DFT results

| Compound | Symmetry | Theory | Density of states within about 0.2 eV of the Fermi energy [states/eV per atom] | Spin polarization P close to the Fermi level [%] | Highest spin moment of any atom [μB] |
|---|---|---|---|---|---|
| Pt6VTa | Cmmm, No. 65 | MS-PBEl | 0.583 | 23.85 | 1.299 |